Simulation summary

Within rVV10, hexagonal CrH (P63/mmc) is found to have an elastic modulus C33 of 458 GPa, an elastic modulus C44 of 186 GPa and an elastic modulus C66 of 132 GPa. Within r²SCAN, Reuss's bound at 300 K, chalcopyrite CuGaSe2 (I-42d) is found to have a bulk modulus of 67 GPa. Experiment gives it a bulk modulus of 71 GPa (chalcopyrite).